DFT results

clean Au(111), ordered monolayer of the amine C4H11N (R-NH2 → RNH2*, R = butyl), coverage 5.49 molecules nm⁻², 2 per surface cell / rev-vdW-DF2 (remark: without the herringbone reconstruction; not every molecule is bonded to the surface) / number of gauche defects in the tails: 0 per cell / average number of bonds formed with the substrate: 0.5 per molecule / adsorbate–surface N–Au bond length: 2.38 Å
single-silanol-terminated (101) surface of α-cristobalite SiO2 with a hydroxyl density of 4.9 nm⁻², etch step (*O)SiF2(CH3) + HF(g) + H2O(g) → *OH + H2O(g) + SiF3(CH3)(g) (HF breaking the last Si-O back bond, with H2O as the proton's relay), simulation cell of 1.63 nm² / transition-state theory on rev-vdW-DF2//r²SCAN+rVV10 (remark: r2SCAN+rVV10 missed its lab check on barriers; the products lie above the transition state) / log10 of the rate constant in s⁻¹ for reaction from the adsorbed state at 25 °C: -4.0 / log10 of the rate constant in s⁻¹ for reaction from the adsorbed state at 250 °C: 3.0 / log10 of the rate constant in s⁻¹ for reaction from the adsorbed state at 600 °C: 6.7